First-principles data

YCuSnS3 (yttrium copper tin sulfide) (space group P21/m, No. 11), +3% biaxial strain in the (001) plane, other dimensions held
functional: DFT (PBEsol)
strain-induced change in total energy: 11.29 meV per atom
half-trace of the in-plane stress tensor (compression negative): 2.726 GPa

Sn3Zr2SSe9 (space group P3m1), +3% uniaxial strain along [11-20]
functional: r2SCAN+D3(BJ)
strain-induced change in total energy: 7.071 meV per atom
uniaxial stress (tension positive): 2.897 GPa